Computed values

CePdAs [P6₃/mmc, No. 194]
functional: DFT (PBEsol)
formation energy: -1.09 eV per atom

Tl₂BaCd₂O₄ [C2/m, No. 12]
functional: r2SCAN+rVV10
remark: doubtful: it includes the strain energy of another functional's geometry
formation energy: -1.33 eV per atom

B20 nickel monosilicide [P2₁3, No. 198], ε_[001] = -2.4%, uniaxial
functional: r2SCAN meta-GGA
lowest optical phonon at the zone centre (negative if imaginary): 94.48 cm⁻¹

FrLuSe2 [R-3m], +1.6% biaxial strain in the (10-10) plane
functional: r2SCAN meta-GGA
static dielectric constant: 12.9